DFT results

formula	space group	functional	result
In5Ga2	P-1, No. 2	r2SCAN	average atomic basin volume of indium from Bader analysis 26.5 Å3; average atomic basin volume of gallium from Bader analysis 21.5 Å3
BiAlOsO6	P312, No. 149	r2SCAN	average atomic basin volume of bismuth from Bader analysis 17.4 Å3; average atomic basin volume of aluminum from Bader analysis 3.2 Å3; average atomic basin volume of osmium from Bader analysis 10.1 Å3; average atomic basin volume of oxygen from Bader analysis 13.1 Å3
Sc3Mn3Al7Si5	P6_3/mmc, No. 194	r2SCAN	average interband ε₂ between 800 and 2500 nm 37
CoN2F2	P-3m1, No. 164	r2SCAN+rVV10	largest sphere-integrated spin magnetic moment 2.62 Bohr magnetons